DFT results

Q: What does rev-vdW-DF2 give for the (101̄2) surface of TaSi₂ (P6₄22, #181) (outer planes as cut: TaSi/Si/Si/Si at depths of 0.0/0.4/0.8/0.9 Å) (remark: not checked against measurements)?
A: The surface energy (at mid-range chemical potentials) is 2.7 J/m², the surface energy (Si-poor limit) is 2.8 J/m² and the surface energy (Si-rich limit) is 2.7 J/m².

Task: estimate the r²SCAN + Boltzmann transport with a constant mean free path result for tetragonal YC2 (I4/mmm) (r2SCAN structure) (remark: this method missed its lab check).
Answer: ordinary weak-field Hall coefficient at 295 K (negative if electron-like) (field along a) -2.76 ×10⁻¹⁰ m³/C, ordinary weak-field Hall coefficient at 295 K (negative if electron-like) (field along c) -2.06 ×10⁻¹⁰ m³/C and ordinary weak-field Hall coefficient at 295 K (negative if electron-like) (averaged over directions) -2.52 ×10⁻¹⁰ m³/C

Q: What does r²SCAN+rVV10 give for Hf₀.₅Zr₀.₅O₂:Sc (Pca2₁, 6.25% cation-site substitution, 1.56% of O sites vacant for charge balance) ((111) epitaxial film, -2% biaxial strain, alloy modeled by one Hf₁₅Zr₁₅Sc₂O₆₃ SQS) (remark: not checked against measurements)?
A: The mean static permittivity (at fixed strain) is 21.7, the static permittivity normal to the film (at fixed strain) is 22.4, the mean optical permittivity is 4.86, the static permittivity along the long axis a (at fixed strain) is 18.8, the static permittivity along b (at fixed strain) is 22.4 and the static permittivity along the polar axis c (at fixed strain) is 23.7.

Task: estimate the r²SCAN + transition-state theory with a kT/h prefactor result for a regular Si-O bond near the interface of SiO2 on GaN(1-100) (1.3 Å into the amorphous SiO2 from interface 1, total charge 0, reaction: Si-O + H2 → Si-H + H-O) (remark: one path at one site in one model; not checked against measurements).
Answer: log10 of the zero-point-corrected forward rate per second (at 125 °C) -24.8, log10 of the zero-point-corrected forward rate per second (at 400 °C) -9.2, log10 of the zero-point-corrected reverse rate per second (at 125 °C) -2.6 and log10 of the zero-point-corrected reverse rate per second (at 400 °C) 4.0

Q: What does LAK on r²SCAN geometries give for an O atom (neighbours Ga at 1.85 Å (which has 4 O), In at 2.20 Å (4 O), In at 2.22 Å (5 O), In at 2.32 Å (4 O); 2.76 Å from the defect) at an O vacancy holding one H (charge 0; as H on metal; the missing O was bonded to 1 In, 1 Ga and 1 Zn; nearest metals In at 1.7 Å, Zn at 2.2 Å, Zn at 3.2 Å, In at 3.4 Å and Ga at 3.4 Å) in low-density non-crystalline InGaZnO₄ (mass density 4.75 g/cm³) (remark: a learned potential made the glass; this form is never the stable one in HSE06)?
A: The net s spin on the atom (in its PAW sphere) is 0.006 electrons and the net p spin on the atom (in its PAW sphere) is 0.045 electrons.

Task: estimate the r2SCAN result for Si(N) in zinc-blende BN (charge state -1).
Answer: displacement of Si from the lattice site 0.00 Å

Task: estimate the PBEsol on rescaled r²SCAN geometries result for the Ag-Cl pair (Ag on Cu's site and Cl on Cu's site) in Cu (Fm-3m) (108-site supercell) (remark: the same calculation in r2SCAN missed its lab check on indium's pairs in Cu and Ag).
Answer: binding energy (of the most stable configuration found, positive if they attract) 0.082 eV

Q: What does HISS give for As on Hf's site in monoclinic HfO2 (P21/c) (net spin 0 μB at charge -3 and 1 μB at charge -4) (remark: one charge is never the lowest (negative U); the same atoms are lower as another defect; it has rearranged away from the named sites)?
A: The mass-weighted displacement ΔQ between the charge states (-3/-4) is 11.94 amu^½ Å and the largest displacement of an atom between the charge states (-3/-4) is 1.32 Å.